Computed values

Q: What does r2SCAN+SOC give for orthorhombic LaCu₂Pt₃ (Cmmm)?
A: The formation energy is -0.67 eV per atom.

Q: What does PBEsol+SOC give for monoclinic Pb₂SiGe₃ (Cm) (remark: doubtful: it includes the strain energy of another functional's geometry)?
A: The formation energy is 0.24 eV per atom.

Task: estimate the DFT (r2SCAN) result for MgPb3O4 (P-43m).
Answer: formation energy -1.34 eV per atom

Task: estimate the WC result for monoclinic CdGa₂Te₂Se₂ (C2) (remark: doubtful: it includes the strain energy of another functional's geometry).
Answer: formation energy -0.44 eV per atom

Q: What does optPBE-vdW give for tetragonal Sc₂IrSn (P4/mmm)?
A: The formation energy is -0.81 eV per atom.

Task: estimate the RPA@r2SCAN result for tetragonal AlP (P4₂/mnm).
Answer: formation energy -0.73 eV per atom
Experimentally, AlP (F-43m) has a formation enthalpy of -166.5 kJ/mol (single crystal, 298 K).

Task: estimate the DFT (LDA) result for Sc4In3N7 (R3m) (remark: doubtful: it includes the strain energy of another functional's geometry).
Answer: formation energy -1.31 eV per atom

Q: What does TPSS give for tetragonal TiSb₂ (P4/nmm)?
A: The formation energy is -0.29 eV per atom.

Q: What does hybrid DFT (HSE06) give for tetragonal Ti₂Au (I4/mmm) (remark: doubtful: it includes the strain energy of another functional's geometry)?
A: The formation energy is -0.36 eV per atom.

Task: estimate the optB88-vdW result for tetragonal Ti₃FeRh₂ (P4/mmm) (remark: doubtful: it includes the strain energy of another functional's geometry).
Answer: formation energy -0.66 eV per atom

Q: What does DFT (r2SCAN) give for CoTe5 (P2/m) (remark: doubtful)?
A: The formation energy is 0.08 eV per atom.

Task: estimate the PET-MAD-S 1.6 (machine-learned potential) result for tetragonal HfZrCdAg (P4mm) (remark: doubtful: it relaxed to a cell whose proportions differ from the given one's by over 8%).
Answer: formation energy -0.10 eV per atom